RbAg₃Au₂ (P6/mmm, no. 191) by PBEsol -> electrical resistivity at 300 K 8 micro-ohm cm
hexagonal Laves phase WBe₂ by r2SCAN -> electrical resistivity at 300 K 34 micro-ohm cm
LiZr3N4 (I4/mmm) by r2SCAN -> electrical resistivity at 300 K 23 micro-ohm cm
Y₃C₂ (P3̄m1, no. 164) by PBEsol -> electrical resistivity at 300 K 48 micro-ohm cm
ordered Hf₀.₅Ti₀.₅N (P4/mmm, no. 123) by r2SCAN -> electrical resistivity at 300 K 23 micro-ohm cm
DyCuCd (P6̄2m, no. 189) by r2SCAN -> electrical resistivity at 300 K 24 micro-ohm cm
La₆YCd (R32, no. 155) by r2SCAN -> electrical resistivity at 300 K 295 micro-ohm cm
DyAlB4 (Pbam) by r2SCAN -> electrical resistivity at 300 K 12 micro-ohm cm